{"formula": "TaWS", "sg": "#129", "xc": "r2SCAN+rVV10", "volume [Å³/atom]": 16.5}
{"formula": "NaCaLuF6", "sg": "#143", "xc": "DD-RSH-CAM with spin-orbit coupling", "theoretical band gap [eV]": 13.39}
{"formula": "rock-salt palladium hydride", "expt.": "cohesive energy 3.29 eV per atom", "xc": "the RPA on formation and cohesion (on PBE's orbitals)", "formation energy by the RPA [eV per atom]": 0.00, "cohesive energy by the RPA [eV per atom]": 2.95}
{"formula": "NiPdPt2O6", "sg": "#65", "xc": "r2SCAN+U", "formation energy [eV/atom]": -0.84}
{"formula": "Zn2VN3", "sg": "#36", "xc": "r2SCAN", "density [g/cm³]": 5.40, "energy above competing phases [meV/atom]": -125, "cohesive energy [eV/atom]": 4.26}
{"formula": "Pd2Ta4O13", "sg": "#2", "xc": "r2SCAN", "remark": "the magnetic order is undecided", "net magnetic moment [μB/atom]": 0.02}
{"formula": "MgIO4(IO3)", "sg": "#1", "xc": "r2SCAN", "volume [Å³/atom]": 13.9}
{"formula": "Zr5B4Cl", "sg": "#156", "xc": "PBE", "density [g/cm³]": 5.68, "cohesive energy [eV/atom]": 6.60, "states at Fermi level [per eV per atom]": 0.42}